| Formula | Space group | System | Method | Shear stress τ [GPa] |
|---|---|---|---|---|
| Ta2MoO8 | Cmm2 | +4.5% shear strain between [010] and [001] | r2SCAN | 2.478 |
| LiNb13O33 | C2/m | +0.75% shear strain between [100] and [010] | r2SCAN+D3(BJ) | 0.119 |